Formula; System; Method; Remark; Infrared intensity per cell, sum of the two in-plane polarizations [km/mol]
hydroxylated α-cristobalite SiO2(101) (single silanols, 4.9 OH/nm²); "band of the bend of OH bonded to Zr (mixed with the motion of the slab's own bonds; torsion of OH bonded to Si; one mode per cell) at the reacting site before the step Zr-O-H* + HfCl4 → Zr-O-HfCl3* + HCl (earlier: ZrCl4 binds at O-H and loses Cl as HCl, then H2O replaces the grafted group's Cl with OH, releasing HCl (three times)), supercell cross-section 1.6 nm²"; DFT-PBEsol; "not checked against measurements; less sure, as it couples to atoms that were held; rough, from few k-points"; 850